{"compound": "cyclo[C(C(C)(CH3))CHCHC(C)CHCH]* → cyclo[C(C(C)(CH3))CHCC(C)CHCH]* + H* on Ru(10-11)", "method": "rev-vdW-DF2", "remark": "not checked against measurements", "ΔEr (each adsorbed species calculated separately) [eV]": 0.06}